{"formula": "CdI2-type hafnium disulphide", "case": "B replacing S (B_S)", "xc": "HSE06", "nearest-neighbour distance dNN of B (neighbour: S), charge +5 [Å]": 1.82, "magnitude of the B displacement from its lattice site for defect charge +5 [Å]": 2.90, "nearest-neighbour distance dNN of B (neighbour: S), charge +3 [Å]": 1.93, "magnitude of the B displacement from its lattice site for defect charge +3 [Å]": 2.30, "nearest-neighbour distance dNN of B (neighbour: S), charge +1 [Å]": 1.92, "magnitude of the B displacement from its lattice site for defect charge +1 [Å]": 1.96}